First-principles data

When Cu6Ru6NbIr3 in P3m1 is calculated with OFR2 (remark: doubtful: it includes the strain energy of another functional's geometry), the enthalpy of mixing ΔH_mix from the P-3m1 end members Cu3Ru3Ir2 and Cu3Ru3Nb2 is 29.50 meV atom⁻¹.